DFT results

silver gold fluoride AgAuF5 in C2/c / r2SCAN+rVV10 / occupation n_4d per Ag atom: 9.3 / centroid of the occupied Ag 4d PDOS (E_VBM = 0): -2.22 eV / occupation n_5d per Au atom: 8.6 / centroid of the occupied Au 5d PDOS (E_VBM = 0): -3.08 eV / occupation n_2p per F atom: 5.6 / centroid of the occupied F 2p PDOS (E_VBM = 0): -3.16 eV
NaAt in Fm-3m / r2SCAN+rVV10 / hull distance: 0.0 meV/atom / volumetric mass density: 5.42 g/cc / E_form (SOC): -1.146 eV/atom
intermetallic CaPd2Zn2 in I4/mmm / r2SCAN / average partial charge on calcium by Bader partitioning: 1.45 e / average partial charge on palladium by Bader partitioning: -0.68 e / average partial charge on zinc by Bader partitioning: -0.04 e
GaSrO2Cl in C2/m / r2SCAN / electron effective mass: 0.43 mₑ
Ba3B2Se6 in C2/m / r2SCAN+rVV10 / electron effective mass: 1.10 mₑ
HfKPS5 in C2/m / HSE06 / calculated band gap: 2.95 eV
francium iridium oxide FrIrO3 in P6_3/mmc / r2SCAN / absorption cross section per particle volume (C_abs/V) for a small sphere immersed in water, 400 to 700 nm: 8.9 μm²/μm³ / absorption cross section per particle volume (C_abs/V) for a small sphere immersed in water, 700 to 1350 nm: 16 μm²/μm³
lithium beryllium phosphide LiBeP in P4/nmm / r2SCAN / ΔE(VB1–VB2): 0.00 eV
CoKP3O9 in P-6c2 / HSE06 / magnitude of the largest Co magnetic moment within atomic spheres: 2.68 Bohr magnetons
rubidium sodium lithium hydride RbNa2LiH4 in Cmcm / HSE06 / calculated band gap: 4.70 eV
intermetallic CoCu in P3m1 / r2SCAN / volume scaling exponent of the magnetic moment: 0.45 / bulk modulus: 184 GPa
gold antimonide AuSb2 in P-3m1 / r2SCAN+rVV10 / worst-axis ρ0λ: 8.44 ×10⁻¹⁶ Ω m²